Calculated properties

Within LAK ΔSCF on r²SCAN geometries, an O atom (neighbours Ga at 1.86 Å (which has 3 O), Zn at 1.87 Å (4 O), In at 2.06 Å (6 O); 2.84 Å from the defect) at an O vacancy (charge 0; the missing O was bonded to 1 In, 1 Ga and 1 Zn; nearest metals Ga at 1.4 Å, Zn at 1.8 Å, In at 2.2 Å, Zn at 3.0 Å and In at 3.5 Å) in underdense amorphous InGaZnO₄ of density 5.24 g/cm³ (remark: not checked against measurements; a learned potential made the glass) is found to have an O 1s XPS binding energy shift vs. the mean over O atoms in the defect-free film of -0.43 eV.